DFT results

| formula | space group | system | method | remark | V/N [Å^3/atom] |
|---|---|---|---|---|---|
| Al3PAsSb | Cm | at 1 GPa | PET-OMAD-S (machine-learned potential) | - | 23.5 |
| Ti3Cu2 | I4/mmm | at 8 GPa | EAM (force field) | - | 14.5 |
| Al3Bi2SbO6 | C2/m | - | HSE06 hybrid DFT | - | 13.3 |
| NbTaGe | Fmmm | - | r2SCAN meta-GGA | - | 17.3 |
| Sc3In3GaN7 | R3m | +0.5% biaxial strain in the (0001) plane | DFT (PBEsol) | - | 11.6 |
| NbW3 | Immm | at 8 GPa | rev-vdW-DF2 | - | 15.9 |
| MnSnAl | P4_2/mmc | - | HSE06 hybrid DFT | doubtful | 20.9 |
| Sr5MgS6 | C2/m | +1.2% uniaxial strain along [010] | r2SCAN meta-GGA | - | 26.1 |
| HfZrTiSe6 | P312 | at 1 GPa | HSE06+D3(BJ) | - | 22.1 |
| SrMgSe2 | R-3m | +1% biaxial strain in the (0001) plane | vdW-DF3-opt1 | - | 25.1 |
| TaPd2Al | P4/mmm | +2% biaxial strain in the (001) plane | PET-OMat-S (machine-learned potential) | - | 15.6 |
| HfZr2Co3Zn3In3 | Imm2 | - | PET-MAD-S 1.6 (machine-learned potential) | - | 16.1 |
| MgYPd2 | P4/mmm | - | PET-OMat-S (machine-learned potential) | - | 19.1 |
| NiAs-type ScTe | - | -2% uniaxial strain along [1-100] | PET-MAD-S 1.6 (machine-learned potential) | - | 25.5 |
| Cd3Mg3S5Te | P3m1 | - | r2SCAN meta-GGA | - | 25.5 |
| CuGeTe | Pmn21 | - | PET-MAD-S 1.6 (machine-learned potential) | - | 21.2 |
| SrAl2Y | Fm-3m | - | rMS-RPBEl | - | 27.0 |
| Si2Br | R-3m | - | r²SCAN+rVV10 | - | 24.4 |
| Zr3N2 | R-3m | at 1.5 GPa | r²SCAN+SOC | - | 14.4 |
| KLi2As | Pmmn | - | MACE-MPA-0+D3(BJ) (machine-learned potential) | - | 22.2 |
| Cs3AuC4N4 | R3c | - | r²SCAN+SOC | - | 25.3 |
| LiRbKAs | F-43m | - | AM05 | - | 32.8 |
| Pt3Pd | I4/mmm | +1.5% biaxial strain in the (001) plane | DFT (PBEsol) | - | 15.0 |
| TaNb2Pd6Al3 | Cmmm | - | OFR2 | - | 14.9 |